crystal & space group & method & lowest zone-center optical phonon frequency (negative if imaginary) [cm-1] \\
\hline
ordered CaSe$_{0.25}$Te$_{0.75}$ & Cmmm, orthorhombic & WC & 58.14 \\